Calculated properties

Within r2SCAN+rVV10, BaB2Se6 in Cmce, orthorhombic is found to have a ΔHf of -0.69 eV atom⁻¹.
Zn7Pd(O2)8 in R-3, rhombohedral was studied in r²SCAN, where its volume equals 9.8 Å³ per atom.